DFT results

cubic niobium-three-tin, uniaxial strain ε = +0.8% along [001] | HISS | density of states within about 0.2 eV of the Fermi energy 0.924 states/eV per atom | E$_{strain}$ -2.928 meV/atom | uniaxial normal stress (compression negative) -0.775 GPa